Within LDA on r²SCAN+rVV10 geometries, a free-standing (010) film of 6 cation layers cut from monoclinic (P21/c) HfO2 (with 1 × (O replaced by NH) on each face per 26 Å² cell) (remark: not checked against measurements) is found to have a surface energy (mean of both faces, relative to the crystal and free NH3 and H2O at 0 K) of 2.3 J m-2, a formation energy relative to bulk monoclinic P21/c and gas-phase NH₃ and H₂O at 0 K of 641.3 meV per cation and an energy of reaction of the bare film with NH₃ to release H₂O, per O replaced by NH (exothermic if negative) of 0.998 eV. a free-standing (100) slab of monoclinic (P21/c) Hf₀.₅Zr₀.₅O₂ with 6 cation layers (hafnium and zirconium occupying alternate planes, 1 H₂O added to each face of the 27 Å² cell) was studied in one-shot HSE06 on r²SCAN+rVV10 orbitals and geometries (remark: the same calculation in r2SCAN+rVV10 missed its lab check), where its surface energy (mean of both faces, relative to the crystal and free H2O at 0 K) equals 0.7 J m-2 and its E_ads per H₂O on the clean slab (negative if exothermic) equals -1.682 eV. an unsupported 6-cation-layer ZrO₂ (010) slab cleaved from the antipolar Pbca phase (10.1 x 5.3 x 5.1 Å reference cell for hkl, uncovered surfaces) was studied in r²SCAN+rVV10 (remark: not checked against measurements), where its surface energy (mean of both faces) equals 2.0 J m-2, its energy above the bulk monoclinic (P21/c) polymorph equals 547.0 meV per cation, its ΔE_bulk of the parent phase relative to the m-phase (P21/c) equals 21.0 meV per cation and its magnitude of the vacuum-level step across the film equals 0.00 eV.